DFT results

- LaY2ScS4 in P2/m: r2SCAN elastic constant (C46) 33.5 GPa
- HfAs8O18 in C2/c, no. 15: r2SCAN shifted to the HSE06 gap refractive index at 589 nm (along b) 1.87, refractive index at 589 nm (at 30° from c) 1.89, refractive index at 589 nm (at 39° from a) 1.93
- Sr2PtAu3Ga4 in P-4m2, no. 115: r2SCAN interband ε2 (3 eV) 5.8, interband ε2 (5 eV) 5.9
- VPd2Pt5 in Pbam: r2SCAN magnetic moment 0.1 μB per atom
- CsRb3K2F6 in C2/m: r2SCAN + spin-orbit coupling r2SCAN gap with the coupling 6.31 eV
- Nb14IrPt in Cmmm, no. 65: r2SCAN states at the Fermi level 0.83 per eV per atom
- ordered Cs1.5K0.5CdSn in Pm, no. 6: HSE06 calculated least direct gap 0.69 eV, calculated band gap with spin-orbit coupling 0.66 eV, calculated least direct gap with spin-orbit coupling 0.69 eV
- half-Heusler TbPtSb: r2SCAN volume 24 Å³ per atom